Calculated properties

## BiCdO2Cl [P21/m]
r²SCAN+rVV10 results
elastic shear modulus: 21 GPa
Young's modulus: 56 GPa